Relaxed structures from a DFT study of an ordered monolayer of the phosphonic acid C10H6F17O3P (R-PO(OH)2 → RPO3H* + ½ H2, R = 1H,1H,2H,2H-perfluorodecyl) on bare Cu(110)

They can include metastable forms, forms that only their symmetry keeps from distorting, and reference structures, such as a clean host or a free molecule. Many lattices were held, and may come from another functional. Learned potentials proposed many of the starting structures, and made any amorphous part.

A slab (20 C, 42 Cu, 34 F, 10 H, 6 O and 2 P atoms), relaxed in rev-vdW-DF2 with the first 14 atoms held:
114
Lattice="-7.5525 3.5603 0 -2.5175 -7.1206 0 0 0 42" pbc="T T F"
Cu -3.776 -5.34 1
Cu -8.811 -1.78 1
Cu -6.294 -1.78 1
Cu -3.776 -1.78 1
Cu -1.259 -1.78 1
Cu -6.294 1.78 1
Cu -3.776 1.78 1
Cu -7.552 -3.56 2.259
Cu -5.035 -3.56 2.259
Cu -2.517 -3.56 2.259
Cu -7.552 0 2.259
Cu -5.035 0 2.259
Cu -2.517 0 2.259
Cu 0 0 2.259
Cu -3.778 -5.351 3.546
Cu -8.8 -1.794 3.535
Cu -6.288 -1.784 3.546
Cu -3.787 -1.769 3.54
Cu -1.262 -1.767 3.527
Cu -6.291 1.787 3.545
Cu -3.777 1.777 3.556
Cu -10.063 -3.56 4.843
Cu -2.523 -3.565 4.776
Cu -7.551 0.015 4.817
Cu -2.53 0.013 4.847
Cu -7.533 -3.583 4.865
Cu -5.035 -3.586 4.851
Cu -5.043 0.029 4.871
Cu -8.807 -1.811 6.085
Cu -6.287 -1.767 6.084
Cu -3.792 -1.764 6.08
Cu -1.264 -1.745 6.061
Cu -3.794 -5.403 6.154
Cu -3.77 1.749 6.227
Cu -6.273 1.822 6.157
Cu -2.511 -3.594 7.196
Cu -4.956 -3.579 7.343
Cu -7.626 0.027 7.26
Cu -10.04 -3.526 7.396
Cu -7.485 -3.511 7.411
Cu -2.55 -0.087 7.433
Cu -5.098 0.005 7.429
O -7.095 -2.683 9.173
O -4.562 -2.738 9.33
H -3.698 -2.166 9.348
O -2.421 -1.296 9.26
O -7.569 3.198 9.34
O -5.711 -0.464 9.377
O -8.039 0.642 9.378
H -7.065 0.37 9.565
P -5.906 -1.952 9.754
P -0.988 -1.431 9.799
F -5.956 -4.984 10.65
H -1.806 -3.515 11.588
H -7.711 -3.42 11.605
C -6.031 -2.04 11.558
C -0.952 -1.487 11.607
H -6.607 -1.154 11.857
H -7.44 1.943 11.858
C -5.957 -4.563 11.96
H -5.029 -1.915 11.995
H -1.251 -0.498 11.986
C -6.745 -3.277 12.117
C -1.797 -2.615 12.226
F -3.546 0.186 12.21
F -4.627 -4.394 12.319
H -2.842 -2.301 12.371
F -5.355 1.37 12.697
C -3.985 1.348 12.788
H -6.945 -3.119 13.188
F -7.481 0.071 13.39
F -2.15 -5.179 13.464
C -1.217 -3.008 13.571
C -1.998 -4.122 14.329
C -3.578 1.29 14.303
F -1.116 -1.911 14.395
F -4.672 -0.835 14.411
F -2.274 0.901 14.36
F -3.231 -3.621 14.645
F -6.207 -4.584 14.858
C -4.462 0.297 15.155
F -7.664 -1.664 15.297
F -5.659 0.902 15.395
F -9.848 -3.267 15.569
C -8.868 -1.103 15.638
F -2.647 -0.751 16.304
C -2.137 -5.761 16.407
C -3.836 -0.127 16.534
F -8.647 -0.05 16.472
F -4.976 -2.225 16.632
F -3.362 -5.248 16.727
F -3.619 1.012 17.255
F -7.778 -3.203 17.436
C -4.727 -1.11 17.382
F -7.492 2.242 17.633
C -9.016 -2.706 17.735
F -5.911 -0.495 17.672
F -2.88 -2.184 18.476
C -7.306 3.293 18.483
F -8.881 -1.643 18.578
C -4.075 -1.575 18.73
F -0.971 0.241 18.84
F -5.106 -3.747 18.874
F -5.435 2.143 19.429
F -3.864 -0.483 19.52
C -4.925 -2.597 19.559
F -7.768 0.628 19.787
C -6.612 2.741 19.776
F -6.131 -2.08 19.884
F -8.87 -3.35 20.633
C -7.451 1.682 20.569
F -4.253 -2.876 20.698
F -1.034 -1.335 21.057
F -6.701 1.242 21.605

A slab (20 C, 42 Cu, 34 F, 10 H, 6 O and 2 P atoms), relaxed in rev-vdW-DF2 with the first 14 atoms held:
114
Lattice="-7.5525 3.5603 0 -2.5175 -7.1206 0 0 0 42" pbc="T T F"
Cu -3.776 -5.34 1
Cu -8.811 -1.78 1
Cu -6.294 -1.78 1
Cu -3.776 -1.78 1
Cu -1.259 -1.78 1
Cu -6.294 1.78 1
Cu -3.776 1.78 1
Cu -7.552 -3.56 2.259
Cu -5.035 -3.56 2.259
Cu -2.517 -3.56 2.259
Cu -7.552 0 2.259
Cu -5.035 0 2.259
Cu -2.517 0 2.259
Cu 0 0 2.259
Cu -3.776 -5.344 3.537
Cu -8.806 -1.786 3.537
Cu -6.293 -1.782 3.539
Cu -3.784 -1.774 3.538
Cu -1.26 -1.777 3.532
Cu -6.292 1.781 3.552
Cu -3.782 1.778 3.552
Cu -5.043 -3.575 4.829
Cu -2.523 -3.56 4.822
Cu -7.549 0.004 4.826
Cu -2.523 0.012 4.833
Cu -7.545 3.556 4.831
Cu -7.549 -3.574 4.862
Cu -5.044 0.015 4.866
Cu -3.773 -5.34 6.104
Cu -8.832 -1.784 6.103
Cu -6.289 -1.784 6.072
Cu -3.775 -1.77 6.092
Cu -1.25 -1.773 6.06
Cu -6.274 1.805 6.187
Cu -3.808 1.756 6.186
Cu -5.034 -3.61 7.289
Cu -2.499 -3.551 7.312
Cu -7.55 -0.012 7.29
Cu -2.511 0.016 7.346
Cu -2.539 -7.103 7.358
Cu -7.574 -3.489 7.418
Cu -5.029 -0.057 7.433
O -7.337 -2.464 9.147
O -1.205 -0.451 9.096
O -2.482 -2.739 9.227
O -5.367 -0.702 9.317
O -4.948 -3.22 9.351
H -3.964 -2.95 9.449
O -7.613 0.797 9.478
H -6.71 1.179 9.564
P -5.997 -2.035 9.719
P -1.364 -1.829 9.725
F -6.67 -4.977 10.664
H -1.771 -3.876 11.535
C -6.113 -2.046 11.532
C -1.499 -1.692 11.525
H -7.967 -3.159 11.802
H -6.574 -1.086 11.806
H -2.135 -0.826 11.761
C -6.387 -4.562 11.949
H -5.092 -2.019 11.942
H -8.044 2.096 11.91
F -5.01 -4.612 12.099
H -3.161 -2.974 12.137
C -2.062 -2.994 12.128
C -6.933 -3.167 12.184
F -4.197 0.232 12.242
C -4.467 1.43 12.85
F -5.83 1.611 12.862
H -6.978 -2.986 13.269
F -2.391 -5.434 13.444
C -1.56 -3.216 13.538
F -7.77 0.006 13.499
C -2.306 -4.357 14.295
F -1.661 -2.067 14.29
F -2.678 0.841 14.279
C -3.96 1.301 14.327
F -5.135 -0.783 14.46
F -3.57 -3.908 14.566
F -6.482 -4.588 14.926
C -4.837 0.325 15.209
F -7.975 -1.844 15.312
F -5.993 0.974 15.525
F -2.676 -6.976 15.605
C -9.184 -1.281 15.627
F -2.979 -0.766 16.256
C -2.457 -5.909 16.43
F -1.421 -3.752 16.419
C -4.163 -0.156 16.546
F -5.227 -2.295 16.608
F -3.654 -5.354 16.782
F -3.924 0.953 17.306
F -8.099 -3.407 17.411
C -5.023 -1.181 17.375
C -9.309 -2.864 17.741
F -6.23 -0.615 17.665
F -7.82 2.103 17.701
F -3.153 -2.226 18.448
C -7.613 3.171 18.527
F -9.109 -1.793 18.561
C -4.362 -1.649 18.718
F -5.347 -3.845 18.835
F -1.267 0.147 18.878
C -5.187 -2.701 19.535
F -4.173 -0.566 19.525
F -5.727 2.068 19.507
C -6.922 2.645 19.832
F -6.402 -2.213 19.867
F -7.988 0.485 19.867
C -7.746 1.575 20.627
F -9.214 -3.429 20.676
F -4.507 -2.98 20.668
F -1.368 -1.477 21.055
F -7.019 1.199 21.702

A slab (20 C, 42 Cu, 34 F, 10 H, 6 O and 2 P atoms), relaxed in rev-vdW-DF2 with the first 14 atoms held:
114
Lattice="7.5525 7.1206 0 -5.035 3.5603 0 0 0 42" pbc="T T F"
Cu -1.259 1.78 1
Cu 1.259 1.78 1
Cu -1.259 5.34 1
Cu 1.259 5.34 1
Cu 3.776 5.34 1
Cu 1.259 8.901 1
Cu 3.776 8.901 1
Cu 0 0 2.259
Cu -2.517 3.56 2.259
Cu 0 3.56 2.259
Cu 2.518 3.56 2.259
Cu 0 7.121 2.259
Cu 2.517 7.121 2.259
Cu 5.035 7.121 2.259
Cu -1.26 1.773 3.543
Cu 1.259 5.349 3.547
Cu 1.259 1.783 3.556
Cu -1.262 5.349 3.559
Cu 3.772 5.339 3.559
Cu 1.259 8.897 3.56
Cu 3.779 8.893 3.557
Cu -0.006 3.566 4.829
Cu -2.52 3.564 4.852
Cu 2.515 3.571 4.876
Cu -0.002 7.139 4.859
Cu 2.518 7.114 4.866
Cu 5.028 7.107 4.86
Cu 2.523 10.662 4.85
Cu -1.265 1.757 6.055
Cu 1.242 5.343 6.093
Cu 1.266 1.764 6.156
Cu 3.79 5.338 6.197
Cu -1.279 5.391 6.17
Cu 1.258 8.9 6.153
Cu 3.762 8.89 6.183
Cu -0.031 3.545 7.27
Cu -2.538 3.551 7.367
Cu 2.487 3.587 7.44
Cu 0.001 7.134 7.416
Cu 2.545 7.117 7.407
Cu 5.037 7.134 7.413
Cu 2.525 10.673 7.395
O -1.298 3.131 9.017
O 1.329 6.666 9.001
O 6.379 7.638 9.038
O 1.703 4.079 9.29
P -0.995 1.825 9.814
H -0.796 4.486 9.765
P 1.184 5.41 9.882
H 1.021 2.713 9.978
O -0.341 5.236 10.267
O 0.482 1.947 10.372
H 4.445 8.67 10.805
H 3.151 5.718 11.102
C -2.116 1.789 11.229
H -2.376 3.964 11.337
C 2.092 5.708 11.414
H 1.684 7.866 11.488
H 5.741 8.072 11.879
C -2.161 3.115 12.004
H 1.974 4.826 12.063
C 1.793 7.011 12.175
F -0.608 6.985 12.306
F 3.054 10.11 12.419
H -1.202 3.311 12.509
H 2.644 7.228 12.838
C -3.263 3.088 13.044
C 0.552 6.944 13.053
F 1.587 1.894 13.167
F 5.319 5.715 13.316
F 0.53 5.763 13.767
F 4.413 9.093 13.848
C -3.282 4.353 13.967
C 0.475 8.133 14.064
F -0.571 0.733 14.463
F 3.179 4.352 14.526
F -2.055 4.436 14.567
F 1.677 8.232 14.706
C 0.649 0.811 15.081
F 0.396 3.18 15.221
C 4.387 4.492 15.156
F 4.024 6.839 15.323
F -4.213 3.275 15.871
F -0.419 6.953 15.928
C 0.639 2.088 16.003
C 4.314 5.752 16.095
F -1.673 1.892 16.574
F 1.868 2.221 16.58
F 2.013 5.498 16.661
F 5.537 5.93 16.674
C -0.442 2.036 17.15
C 3.24 5.661 17.24
F -0.754 4.4 17.31
F 2.918 8.024 17.405
F -0.187 0.951 17.936
F 3.516 4.575 18.016
C -0.483 3.306 18.077
C 3.191 6.928 18.17
F -2.796 3.108 18.668
F 0.742 3.463 18.663
F 0.882 6.73 18.753
F 4.415 7.087 18.756
C -1.554 3.235 19.222
C 2.121 6.858 19.312
F -1.869 5.612 19.474
F 1.826 9.24 19.552
F -1.304 2.15 20.011
F 2.369 5.775 20.103
C -1.603 4.484 20.166
C 2.078 8.113 20.25
F -0.438 4.639 20.831
F 3.244 8.26 20.917
F -2.593 4.287 21.067
F 1.084 7.93 21.15

A slab (10 C, 24 Cu, 17 F, 5 H, 3 O and 1 P atoms), relaxed in rev-vdW-DF2 with the first 8 atoms held:
60
Lattice="2.5175 7.1206 0 -5.035 0 0 0 0 42" pbc="T T F"
Cu -3.776 1.78 1
Cu -1.259 1.78 1
Cu -1.259 5.34 1
Cu 1.259 5.34 1
Cu -2.518 0 2.259
Cu 0 0 2.259
Cu -2.518 3.56 2.259
Cu 0 3.56 2.259
Cu -1.26 5.341 3.544
Cu 1.26 5.342 3.549
Cu -3.776 1.781 3.553
Cu -1.257 1.775 3.555
Cu -2.519 0.012 4.845
Cu -2.512 3.544 4.844
Cu -0.005 3.547 4.842
Cu 0.003 0.011 4.862
Cu -1.254 5.346 6.071
Cu 1.26 5.33 6.115
Cu -3.783 1.793 6.189
Cu -1.251 1.764 6.157
Cu -2.54 0.014 7.339
Cu -2.502 3.553 7.366
Cu 0.033 3.566 7.371
Cu 2.496 7.096 7.4
O -1.117 4.091 8.989
O -2.577 6.216 9.327
O -0.11 6.434 9.509
H 0.869 6.15 9.578
P -1.335 5.419 9.73
H -3.033 3.54 11.115
H -1.417 2.831 11.259
C -1.422 4.997 11.49
C -2.077 3.614 11.662
H -0.403 4.99 11.912
H -1.987 5.79 12.008
F -3.936 1.617 12.687
F -1.804 1.038 12.909
C -2.358 3.335 13.124
C -2.787 1.858 13.403
F -3.366 4.17 13.572
F -1.239 3.604 13.882
F -2.105 6.881 14.53
F 0.034 6.301 14.684
C -3.033 1.498 14.911
C -3.448 0.005 15.187
F -4.022 2.311 15.38
F -1.88 1.75 15.597
F -2.644 4.984 16.32
F -0.489 4.495 16.586
C -1.128 6.791 16.715
C -1.509 5.295 17.013
F -4.632 0.476 17.203
F 0.036 7.064 17.373
F -3.261 3.121 18.202
F -1.129 2.655 18.469
C -1.766 4.98 18.527
C -2.126 3.487 18.836
F -2.803 5.743 18.977
F -0.646 5.281 19.247
F -2.319 3.369 20.17

A slab (10 C, 24 Cu, 17 F, 5 H, 3 O and 1 P atoms), relaxed in rev-vdW-DF2 with the first 8 atoms held:
60
Lattice="5.035 0 0 0 7.1206 0 0 0 42" pbc="T T F"
Cu 1.259 1.78 1
Cu 3.776 1.78 1
Cu 1.259 5.34 1
Cu 3.776 5.34 1
Cu 0 0 2.259
Cu 2.518 0 2.259
Cu 0 3.56 2.259
Cu 2.518 3.56 2.259
Cu 3.776 5.346 3.55
Cu 1.26 1.781 3.556
Cu 3.775 1.775 3.558
Cu 1.259 5.337 3.551
Cu 0.01 0.013 4.841
Cu 2.522 3.547 4.84
Cu 5.031 3.544 4.839
Cu 2.507 0.011 4.859
Cu 3.77 1.765 6.147
Cu 1.26 5.332 6.119
Cu 3.776 5.348 6.072
Cu 1.266 1.792 6.192
Cu 5.025 0.014 7.337
Cu 0.019 3.552 7.364
Cu 2.517 3.562 7.375
Cu 2.512 7.106 7.407
O 3.822 4.095 8.963
O 2.527 6.287 9.446
O 5.003 6.384 9.372
H 0.953 6.143 9.536
P 3.757 5.427 9.729
H 0.359 3.429 11.013
H 3.766 2.839 11.366
C 3.933 5.009 11.488
C 4.513 3.593 11.656
H 2.943 5.08 11.966
H 4.57 5.774 11.961
F 1.277 1.501 12.532
F 4.191 1.104 13.063
C 4.939 3.352 13.089
C 0.257 1.859 13.382
F 1.025 4.116 13.379
F 3.948 3.74 13.959
F 1.955 6.713 14.309
C 0.682 1.533 14.856
F 4.86 6.429 14.882
C 0.962 0.014 15.149
F 1.817 2.24 15.133
F 4.718 1.945 15.687
F 2.652 4.878 16.124
C 1.395 6.838 16.634
F 0.519 4.616 16.696
F 2.542 0.41 16.891
C 1.661 5.323 16.948
F 0.409 0.158 17.466
F 3.35 3.03 17.974
C 2.093 5.034 18.427
F 1.248 2.785 18.573
C 2.363 3.526 18.749
F 3.245 5.713 18.7
F 1.115 5.457 19.278
F 2.743 3.433 20.044

A slab (10 C, 24 Cu, 17 F, 5 H, 3 O and 1 P atoms), relaxed in rev-vdW-DF2 with the first 8 atoms held:
60
Lattice="2.5175 7.1206 0 -5.035 0 0 0 0 42" pbc="T T F"
Cu -3.776 1.78 1
Cu -1.259 1.78 1
Cu -1.259 5.34 1
Cu 1.259 5.34 1
Cu -2.518 0 2.259
Cu 0 0 2.259
Cu -2.518 3.56 2.259
Cu 0 3.56 2.259
Cu -1.261 1.781 3.544
Cu -3.776 1.781 3.55
Cu -1.259 5.341 3.553
Cu 1.26 5.335 3.556
Cu -0.003 3.572 4.846
Cu 0.005 7.103 4.846
Cu 2.512 7.107 4.844
Cu -2.516 3.571 4.864
Cu -3.777 1.768 6.119
Cu -1.259 1.784 6.071
Cu 1.263 5.325 6.158
Cu -1.266 5.354 6.189
Cu -0.021 3.571 7.337
Cu -2.537 3.537 7.401
Cu -2.492 7.119 7.373
Cu 0.007 7.117 7.371
O -1.166 0.524 8.987
O -2.55 2.678 9.404
O -0.074 2.861 9.408
H 0.908 2.599 9.54
P -1.298 1.865 9.725
H 0.189 6.789 11.057
C -1.138 1.478 11.482
H -0.065 1.251 11.617
C -1.998 0.272 11.918
H -1.35 2.375 12.08
F -2.675 5.892 12.116
H -2.89 0.604 12.472
F -0.138 4.646 12.488
C 1.327 6.483 12.824
F -3.104 3.459 13.485
C 0.494 5.346 13.486
F -0.612 0.105 13.834
F -0.456 5.945 14.265
C 1.301 4.314 14.355
F -0.598 2.904 14.661
F -2.796 4.973 15.087
F -3.35 1.458 15.174
C 0.432 3.475 15.359
C -3.816 2.338 16.108
F -0.074 4.326 16.293
F -0.606 0.857 16.502
F -2.759 2.908 16.758
F -0.553 6.856 17.148
C 0.378 1.532 17.166
C -3.818 0.499 17.994
F -0.193 2.399 18.049
F -2.895 5.815 18.113
F -2.987 1.184 18.831
C -2.136 6.632 18.876
F -1.272 5.872 19.588
F -0.416 0.183 19.733
